rev-vdW-DF2//r²SCAN+rVV10 predicts that the reaction C2H5* → H* + C2H4(g) (β-hydride elimination; the group's β H atom goes to a surface N atom that is three or more bonds from its site) at two bonded surface atoms (In-C2H5 and N-H) on otherwise adsorbate-free InN(10-10) surface (slab model with a 1.61 nm² lateral cell) (remark: not checked against measurements) has an E$_{rxn}$ to fully separated products of 0.36 eV, a ΔE(ads. products), pre-desorption reaction energy of -0.11 eV and a desorption energy E$_{des}$ (gaseous product) of 0.48 eV.

rev-vdW-DF2 gives SiCl$_{2}$OC(CH$_{3}$)(CHC(CH$_{3}$)(O))* → SiClOC(CH$_{3}$)(CHC(CH$_{3}$)(O))* + Cl* on Sc/Si-terminated ScSi(010) (axes c < a < b) (remark: not checked against measurements) an energy change of the surface reaction, each species adsorbed on its own of -1.19 eV.

RPBE//rev-vdW-DF2 gives the reaction CH3CH2CH2CH3* → CH3CH2CH2CH2* + H* on Ir(100) (remark: not checked against measurements) an energy change of the surface reaction, each species adsorbed on its own of -0.07 eV.

optB88-vdW//rev-vdW-DF2 gives transfer of the CH$_{3}$C(O)CHC(CH$_{2}$)O ligand from adsorbed Rh(CH$_{3}$C(O)CHC(CH$_{2}$)O) to the Rh(100) surface, giving Rh* and CH$_{3}$C(O)CHC(CH$_{2}$)O* (remark: this method puts whole depositions too far uphill) an energy change of the surface reaction, each species adsorbed on its own of 0.04 eV.

optB88-vdW//rev-vdW-DF2 predicts that the reaction SiH3Cl* → SiH3* + Cl* on Ni/Si-terminated NiSi(111) precovered with 0.6 iPr-dad per nm² (1.54 nm² cell, iPr-dad: 1,4-diisopropyl-1,4-diazabutadiene) (remark: not checked against measurements; an adsorbed state may be short-lived) has an energy change of the surface reaction, each species adsorbed on its own of -1.39 eV.

rev-vdW-DF2//r²SCAN+rVV10 gives the reaction O-H* + O-AlBr2* → (O)2AlBr* + HBr (later ligand exchange; following O-H* + AlBr3 → O-AlBr2* + HBr; the grafted Al is bonded to one O and two OH of the surface) on hydroxylated α-Al2O3(0001), with 15.3 bridging OH per nm² (1.37 nm² cell) (remark: not checked against measurements) an E$_{rxn}$ to fully separated products of 0.71 eV, a ΔE(ads. products), pre-desorption reaction energy of 0.31 eV and a desorption energy E$_{des}$ (gaseous product) of 0.40 eV.

optB88-vdW//rev-vdW-DF2 predicts that H$_{2}$* → 2 H* on the (110) facet of Mo$_{3}$Si, Si-terminated and precovered with 8.9 Cl per nm² (slab area 1.35 × 10⁻¹⁴ cm² per cell) (remark: not checked against measurements) has an energy change of the surface reaction, each species adsorbed on its own of -0.21 eV.

rev-vdW-DF2 gives the decomposition of chemisorbed or physisorbed Si$_{3}$H$_{8}$ to surface-bound SiH$_{3}$SiHSiH$_{3}$ and H on Si/Ti-terminated Ti$_{5}$Si$_{3}$(0001) (remark: not checked against measurements; the program warned about an electronic state) an energy change of the surface reaction, each species adsorbed on its own of -1.69 eV.

r²SCAN+rVV10//rev-vdW-DF2 predicts that the reaction PH2* → PH* + H* on Pt(111) (remark: not checked against measurements) has an energy change of the surface reaction, each species adsorbed on its own of -0.90 eV.

r²SCAN+rVV10//rev-vdW-DF2 predicts that the reaction Al(CH3CH(CH2)CH3)3Cl* + ZrCl3* → Al(CH3CH(CH2)CH3)2Cl* + Zr(CH3CH(CH2)CH3)Cl3* on Al-terminated D023-ZrAl3(110) (remark: this method puts whole depositions too far uphill) has an energy change of the surface reaction, each species adsorbed on its own of -1.12 eV.

r²SCAN on r²SCAN+rVV10 geometries predicts that the reaction Se-Se + CH3OH → Se-OCH3 + H-Se of one molecule with one Se-Se bond in amorphous GeSe2 (at one 2.34 Å bond picked as typical, with the attacked Se bonded to 1 Se and 1 Ge, and the leaving Se to 1 Se and 1 Ge at an angle of 98° to the bond) (remark: the same calculation in r2SCAN+rVV10 missed its lab check on reaction energies; a learned potential made the glass; counted from a lower form of the glass) has a Δ$_{r}$E relative to the infinitely separated molecule and glass, negative if exoergic of 1.36 eV.

PBE0-D3(BJ) on r²SCAN+rVV10 geometries gives the reaction Ta-N + H2 → Ta-H + H-N of one molecule with one Ta-N bond in non-crystalline Ta$_{3}$N$_{5}$ (site-averaged over 3 representative bonds) (remark: the same calculation in r2SCAN+rVV10 missed its lab check on reaction energies; a learned potential made the glass; the search is unsure in glasses with a metal; many such bonds gave no path; at some sites the attacked bond doesn't fully break) a Δ$_{r}$E relative to the infinitely separated molecule and glass, negative if exoergic of 0.54 eV.

RPBE//rev-vdW-DF2 predicts that the reaction Al(CH3)3* → Al(CH3)2* + CH3* on Al/Sc-terminated Al3Sc(111) precovered with 4.3 N(CH3)2 per nm² (1.16 nm² cell) (remark: this method puts whole depositions too far uphill; the surface itself rearranges) has an energy change of the surface reaction, each species adsorbed on its own of 0.17 eV.

r²SCAN+rVV10//rev-vdW-DF2 predicts that HCN(ads) → CH(ads) + N(ads) on Al/Cu-terminated θ-CuAl$_{2}$(101) (remark: not checked against measurements; the surface itself rearranges) has an energy change of the surface reaction, each species adsorbed on its own of -0.60 eV.

RPBE//rev-vdW-DF2 gives the reaction Ti(CH3CH(CH3)O)4* → Ti(CH3CH(CH3)O)3* + CH3CH(CH3)O* on Si-terminated C54-TiSi2(111) (remark: this method puts whole depositions too far uphill) an energy change of the surface reaction, each species adsorbed on its own of -0.18 eV.

RPBE//r²SCAN+rVV10 gives the reaction SiH3* → SiH2* + H* (further dissociation; following SiH4 → SiH3* + H*; the grafted Si is bonded to one Al of the surface) on uncovered Al(111) surface (slab model with a 1.10 nm² lateral cell) (remark: not checked against measurements; other bonds change too) an E$_{rxn}$ of 0.08 eV.

RPBE//rev-vdW-DF2 predicts that the decomposition of surface-bound Al(CH$_{2}$CHCH$_{2}$)I to surface-bound AlI and CH$_{2}$CHCH$_{2}$ on aluminum-terminated NiAl(100) (remark: this method puts whole depositions too far uphill) has an energy change of the surface reaction, each species adsorbed on its own of -1.03 eV.

rev-vdW-DF2//r²SCAN+rVV10 gives the etch step F2(g) → 2 F (together on its neighbour Si), with the surface's Si-Si and Si-Ge parted, and Si-Ge formed (the first reaction of F2 near the Si-Si back bond of (*Ge)(*GeH)(*Si)SiH) on hydrogen-passivated Si$_{0.5}$Ge$_{0.5}$(100)-2×1 surface with a single H bonded to every dimer atom (near the site: one Si that starts bonded to Si at 2.36, Si at 2.36, Si at 2.39 and Ge at 2.41 Å, 1.22 nm² cell) (remark: not checked against measurements; one random arrangement of the alloy) a reaction energy ΔE$_{r}$ (product relative to isolated reactants) of -5.70 eV.

r²SCAN+rVV10//rev-vdW-DF2 predicts that the reaction cyclo[CCH2CHCHCH]* → cyclo[CCHCHCHCH]* + H* on Hf/N-terminated HfN(100) (remark: not checked against measurements) has an energy change of the surface reaction, each species adsorbed on its own of -1.07 eV.

optB88-vdW//rev-vdW-DF2 predicts that bond scission in C$_{2}$H$_{2}$* yielding CHC* + H* on Si-terminated HfSi(210) (axes chosen so that b < c < a) (remark: not checked against measurements) has an energy change of the surface reaction, each species adsorbed on its own of 0.54 eV.

optB88-vdW//rev-vdW-DF2 gives the reaction SiH2Cl2* → SiH2Cl* + Cl* on Si-terminated CoSi2(111) precovered with 9.0 Cl per nm² (1.12 nm² cell) (remark: not checked against measurements; the surface itself rearranges; the layer rearranges into a higher form than its reference, and a lower one may exist; may include a further rebuilding of the surface) an energy change of the surface reaction, each species adsorbed on its own of 1.43 eV.

r²SCAN on r²SCAN+rVV10 geometries gives the reaction Si-CH3 + HBr → Si-Br + CH4 of one molecule with one Si-CH3 bond in hydrogenated amorphous silicon carbide (SiC:H) with 42% H (modelled as Si40C44H60) (at one 1.86 Å bond picked as typical, with the attacked Si bonded to 4 C, and the leaving C to 3 H and 1 Si at angles of 107°, 113° and 114° to the bond) (remark: the same calculation in r2SCAN+rVV10 missed its lab check on reaction energies; the glass is a bond-switching model) a reaction energy E$_{rxn}$ (w.r.t. the isolated molecule and bare glass, by-product outgassed, negative if downhill) of -1.14 eV.

rev-vdW-DF2//r²SCAN+rVV10 predicts that the etch step (*N)(*O)2Si(NH2) + HF(g) + NH3(g) → (*N)(*O)2SiF + NH3(g) + NH3(g) (HF replacing NH2, with NH3 as the proton's relay) on non-crystalline Si$_{2}$N$_{2}$O with functional groups at areal densities of 1.7 nm⁻² (NH$_{2}$), 3.4 nm⁻² (OH) and 3.4 nm⁻² (NH) (Si site with initial bond lengths Si-O 1.63, 1.64 Å and Si-N 1.71, 1.72 Å, breaking the 1.71 Å bond, 1.18 nm² cell) (remark: not checked against measurements; its edge-sharing tetrahedra may be unusually reactive; one patch of a glass that a learned potential made; one site of one small amorphous model; the surface is metastable, as it has a lower form) has a ΣE(isolated products) − ΣE(isolated reactants) of -0.84 eV, a final-state energy relative to the separated reactants (products still adsorbed) of -2.11 eV and a ΔE for desorbing both volatile reaction products of 1.27 eV.

r²SCAN+rVV10//rev-vdW-DF2 gives the reaction AlH(CH$_{3}$)$_{2}$* → AlH(CH$_{3}$)* + CH$_{3}$* on Al/Co-terminated CoAl(110) precovered with 6.6 Cl per nm² (slab area 0.91 × 10⁻¹⁴ cm² per cell) (remark: this method puts whole depositions too far uphill; a bond is so stretched that an adsorbate may be little more than its pieces; an adsorbed state may be short-lived; the slab's lower magnetic state isn't used) an energy change of the surface reaction, each species adsorbed on its own of -0.29 eV.

rev-vdW-DF2 on r²SCAN+rVV10 geometries gives the reaction Ga-O + HCl → Ga-Cl + H-O of one molecule with one Ga-O bond in amorphous Ga2O3 (at one 1.84 Å bond picked for a low transition state, with the attacked Ga bonded to 4 O, and the leaving O to 3 Ga at angles of 94° and 118° to the bond) (remark: the same calculation in r2SCAN+rVV10 missed its lab check on reaction energies; a learned potential made the glass; other bonds change too; the search is unsure in glasses with a metal; the molecule splits at another bond first; the attacked bond doesn't fully break) a Δ$_{r}$E relative to the infinitely separated molecule and glass, negative if exoergic of -0.22 eV.

rev-vdW-DF2//r²SCAN+rVV10 predicts that the reaction CH3* → CH2* + H* (decomposition of an adsorbed fragment; the group's H moves to a surface P atom that is three or more bonds from its site, and its C atom bonds to a surface Ga atom that is two bonds from its site) at two bonded surface atoms (Ga-CH3 and P-H) on otherwise clean GaP(110) (1.25 nm² cell) (remark: not checked against measurements) has a reaction energy (E$_{products}$ − E$_{reactants}$) of 2.01 eV and a reaction energy (to the product, at the best site found) of 1.23 eV.

optB88-vdW//rev-vdW-DF2 predicts that the reaction RhCl(CO)* → RhCl* + CO* on Al/Rh-terminated RhAl(110) precovered with 4.0 Cl per nm² (slab area 1.01 × 10⁻¹⁴ cm² per cell) (remark: this method puts whole depositions too far uphill; the layer rearranges into a higher form than its reference, and a lower one may exist) has an energy change of the surface reaction, each species adsorbed on its own of 0.62 eV.

rev-vdW-DF2 gives the elementary step HI(ads) + O(ads) → OH(ads) + I(ads) on Mo/Si-terminated tetragonal MoSi$_{2}$(110) (remark: not checked against measurements) an energy change of the surface reaction, each species adsorbed on its own of -0.80 eV.

RPBE//rev-vdW-DF2 predicts that the reaction SiH3Cl* → SiH2Cl* + H* on Si-terminated PtSi(011) (axes b < a < c) precovered with 3.8 CH2CHCH2 per nm² (1.58 nm² cell) (remark: not checked against measurements) has an energy change of the surface reaction, each species adsorbed on its own of -0.36 eV.

RPBE//rev-vdW-DF2 gives the step CH$_{3}$CH$_{2}$OH* → CH$_{3}$CH$_{2}$O* + H* on p-cymene-precovered Ru(0001) (0.6 p-cymene/nm²) (1.59 nm² cell, cymene: p-cymene) (remark: not checked against measurements) an energy change of the surface reaction, each species adsorbed on its own of -0.46 eV.

rev-vdW-DF2 on r²SCAN+rVV10 geometries predicts that the reaction Hf-O + HBr → Hf-Br + H-O of one molecule with one Hf-O bond in non-crystalline Hf$_{2}$Si$_{2}$O$_{5}$N$_{2}$ (at one 2.02 Å bond picked for a low transition state, with the attacked Hf bonded to 3 O and 2 N, and the leaving O to 1 Si and 1 Hf at an angle of 104° to the bond) (remark: the same calculation in r2SCAN+rVV10 missed its lab check on reaction energies; a learned potential made the glass; the search is unsure in glasses with a metal; the attacked bond doesn't fully break) has a Δ$_{r}$E relative to the infinitely separated molecule and glass, negative if exoergic of 0.29 eV.

r²SCAN+rVV10 gives the etch step (*As)2(*AsBr)GaBr → the surface without it + GaBr(g) (GaBr leaving; once the site has reacted with 1 Br2) on pristine GaAs(110) (simulation box with 1.35 nm² in-plane area) (remark: not checked against measurements; it's only for a move to another site) a ΔE (adsorbed products, before desorption) of 1.53 eV.